Computed values

coherently strained Ag on Nb(100) was studied in RPBE (remark: the same calculation in r2SCAN+rVV10 missed its lab check on wetting), where its differential formation energy per atom of monolayer 1, unstrained bulk metal reference (wetting if negative) equals -0.51 eV, its layer-resolved formation energy per atom, ML 2, relative to unstrained bulk metal equals -0.11 eV, its layer-resolved formation energy per atom, ML 3, relative to unstrained bulk metal equals 0.05 eV, its Δγ = (EML/sub − E_sub − N E_bulk)/A equals -0.74 J/m², its Eb(1 ML) = (E_slab + N E_atom − EML/slab)/N equals 2.53 eV and its energy per atom to bury the first monolayer beneath the top substrate layer equals 2.02 eV. AlH3(a) → AlH2(a) + H(a) on the W(110) facet was studied in RPBE//rev-vdW-DF2, where its transition-state energy relative to the adsorbed reactant equals 0.04 eV and its transition-state level on the energy profile, with the gas-phase reactant as zero equals -3.01 eV. the asymmetric 61.9° grain boundary (1 -5 5)/(-7 -1 1) (Σ17) in bcc Nb was studied in PBEsol + Landauer transport (remark: the same calculation in r2SCAN missed its lab check; may depend on the cell's size; may not be converged), where its RA equals 0.652 fΩ m², its mean reflection coefficient for electrons arriving from the (1 -5 5) grain equals 54.7 %, its mean reflection coefficient for electrons arriving from the (-7 -1 1) grain equals 56.3 % and its Landauer conductance per unit cross-sectional area equals 0.8513 ×10¹⁵ S/m². Within transition-state theory on HSE06-D3(BJ)//r2SCAN+rVV10, the reaction HfCl4 → HfCl3* + Cl* at a full inhibitor layer of ethanol (bound by EtOH + OH* → C2H5O* + H2O; 5.6 per nm²), less one molecule per cell, on Cu2O(100) with 5.6 bridging OH/nm² (model of native copper oxide) (at a gas pressure of 10 Pa, in a 1.43 nm² simulation cell) (remark: not checked against measurements; a higher saddle may lie on the way; a product has no bond to the surface, and might desorb; with estimated vibrations) is found to have a log10 kr (reverse reaction, kr in s⁻¹) at 250 °C of 2.7. Within rev-vdW-DF2, P in place of one Rh atom 0.2 Å below the Al/Rh-terminated RhAl(110) surface (P relaxes off the site) is found to have a h_P above the clean-surface top atomic plane of 1.13 angstrom, an off-site displacement of P of 1.66 angstrom, a P–Rh NN distance of 2.33 angstrom, a P–Al NN distance of 2.47 angstrom, a q_Bader(P) of -0.97 e and a largest shift in a host atom's position of 0.10 angstrom. Within PBE0-D3(BJ)//ωB97X-D3(BJ), the gas-phase dissociation Se(SiMe3)2 → Se(SiMe3) + SiMe3 (remark: not checked against measurements) is found to have a BDE(0 K) of 3.50 eV. Within r2SCAN + T-matrix and Boltzmann transport, Sb substituting for Al (SbAl) in alpha-Al2O3 (R-3c) (neutral defect, directionally averaged) (remark: this method missed its lab check; may not be converged in the phonon mesh) is found to have a defect density threshold for 10% suppression of κph at T = 300 K of 1.5e+19 cm⁻³ and a defect density threshold for 50% suppression of κph at T = 300 K of 2.8e+20 cm⁻³. Within rev-vdW-DF2, Al(N(CH3)2)3 adsorbed on Al/Ir-terminated IrAl(110) is found to have a ΔE_ZPE,ads of 0.03 eV, a q_ads (Bader) of -0.15 e, a change in work function due to adsorption of one adsorbate per 1.79 nm² of -0.68 eV and a highest harmonic wavenumber of the adsorbate of 3000 cm-1. Within ωB97M-V//ωB97X-D3(BJ), gaseous RuF3Cl (name: chlorotrifluororuthenium) (remark: a ground state's spin is unsure) is found to have an E(anion, optimized) − E(anion, neutral geometry) of -0.45 eV. Si-terminated C54-TiSi2(111) with an adlayer of Ti atoms (surface cell area 1.36 nm²) was studied in r2SCAN+rVV10//rev-vdW-DF2 (remark: not checked against measurements; the surface itself rearranges; at best metastable in rev-vdW-DF2; lies above a mixture of thinner and denser layers in rev-vdW-DF2; may be far too high, as forms that rebuild the surface were set aside), where its ΔEf per adsorbate at 8.8 nm^-2 vs. Ti(s), mean equals -0.06 eV. NH3 adsorbed on Si0.5Ge0.5(100)-(2×1), with one H on each dimer atom (coverage 0.82 per nm², intact) was studied in r2SCAN+rVV10 (remark: one random arrangement of the alloy), where its nearest nonbonded approach of adsorbate N to surface Si equals 3.31 angstrom and its largest N-H bond length change upon adsorption equals 0.001 angstrom. Within optB88-vdW//r2SCAN+rVV10, the reaction C4H9S* + H2 → BuSH + H* at a full inhibitor layer of butanethiol (bound by BuSH + OH* → C4H9S* + H2O; 3.1 per nm²) on amorphous Ta2O5 with 4.7 OH per nm² (1.27 nm² cell) (remark: r2SCAN+rVV10 missed its lab check on layers' densities and losses; one patch of a glass that a learned potential made; the slab has a lower form) is found to have a transition-state energy relative to the adsorbed state of 1.28 eV, a transition-state energy referenced to the reactants at infinite separation of 1.20 eV, a reaction energy to the adsorbed products, relative to the separated reactants of 0.77 eV, a ΔEr for non-interacting reactants going to non-interacting products of 1.72 eV and a desorption energy of the gaseous by-product of 0.95 eV.